Computed values

amorphous GeO2, Cd on Ge's site, mean over sites | HSE06 (remark: this method failed its lab check; a learned potential made the glass) | transition level above valence band (0/-1) 3.37 eV | transition level below conduction band (0/-1) 1.85 eV | transition level above valence band (-1/-2) 3.00 eV | transition level below conduction band (-1/-2) 2.23 eV | transition level above valence band (0/-2) 3.18 eV | transition level below conduction band (0/-2) 2.04 eV
amorphous SiO2, Cl on O's site, mean over sites | HSE06 (remark: this method failed its lab check; a learned potential made the glass; HSE06 spreads holes too much in silica; the carrier often lies away from the defect) | transition level above valence band (+1/0) 5.00 eV | transition level below conduction band (+1/0) 2.49 eV